{"formula": "Si2Sb2Te3Se3", "sg": "P1", "xc": "HSE06+D3(BJ)", "remark": "doubtful: it includes the strain energy of another functional's geometry", "mixing enthalpy with respect to R-3 SiSbTe3 and R-3 SiSbSe3 [meV/atom]": 4.110}